Relaxed structures from a DFT study of the aqueous oxidation of the Si-H bond of SiH-H on an edge of a ten-atom cage cut from silicon and capped with H, as on a (100) face (a cluster model of silicon) by ClO⁻; 3 further explicit waters, multistep oxidation

They can include metastable forms and fragments. Learned potentials proposed many of the starting structures.

The products' complex (1 Cl, 22 H, 4 O and 10 Si atoms, charge -1, singlet), relaxed in B3LYP-D4 in a continuum of water:
37
pbc="F F F"
Si -2.377 2.79 -2.035
Si -2.017 0.471 -2.058
Si -2.428 -0.395 0.086
Si -0.983 0.607 1.64
Si -1.353 2.925 1.644
Si -0.93 3.804 -0.489
Si 1.294 3.347 -1.08
Si 1.664 1.028 -1.116
Si 0.208 0.071 -2.69
Si 1.238 0.145 1.021
H 1.081 -2.11 0.436
O 1.533 -1.495 1.088
Cl 1.374 -5.676 1.308
O 0.478 -3.207 3.153
O 0.458 -3.308 -0.509
O 3.628 -3.384 1.391
H -2.135 3.35 -3.394
H -3.79 3.083 -1.665
H -2.94 -0.167 -3.042
H -3.846 -0.137 0.462
H -2.224 -1.871 0.079
H -1.249 0.052 3
H -2.762 3.208 2.036
H -0.462 3.578 2.644
H -1.153 5.279 -0.479
H 2.215 3.994 -0.104
H 1.585 3.917 -2.426
H 3.078 0.754 -1.506
H 0.457 -1.391 -2.807
H 0.453 0.682 -4.027
H 2.172 0.748 2.008
H 0.828 -2.511 2.562
H 0.702 -4.033 2.674
H -0.511 -3.261 -0.515
H 0.673 -4.12 0.014
H 3.014 -4.149 1.371
H 3.027 -2.615 1.323

An intermediate (1 Cl, 22 H, 4 O and 10 Si atoms, charge -1, singlet), relaxed in B3LYP-D4 in a continuum of water:
37
pbc="F F F"
Si 1.688 -0.137 -4.037
Si 3.149 0.288 -2.25
Si 2.627 2.359 -1.284
Si 0.433 2.288 -0.456
Si -0.973 1.992 -2.311
Si -0.534 -0.097 -3.28
Si -0.795 -1.751 -1.638
Si 0.635 -1.383 0.188
Si 2.844 -1.359 -0.608
Si 0.064 0.634 1.242
H -1.386 0.878 1.464
O -0.587 -0.712 3.061
Cl 0.629 -1.489 3.958
O -2.603 -2.267 2.328
O -4.276 -0.382 3.594
O -1.986 0.942 4.59
H 1.999 -1.464 -4.641
H 1.878 0.892 -5.099
H 4.559 0.264 -2.74
H 3.595 2.63 -0.182
H 2.802 3.443 -2.294
H 0.135 3.65 0.095
H -2.403 2.038 -1.891
H -0.784 3.062 -3.334
H -1.454 -0.364 -4.425
H -0.511 -3.09 -2.229
H -2.209 -1.773 -1.161
H 0.506 -2.563 1.086
H 3.788 -1.114 0.52
H 3.172 -2.7 -1.172
H 1.003 1.127 2.281
H -2.653 -2.212 1.362
H -1.791 -1.733 2.578
H -3.555 0.146 4.002
H -3.787 -1.082 3.105
H -1.817 0.718 5.517
H -1.403 0.322 4.058
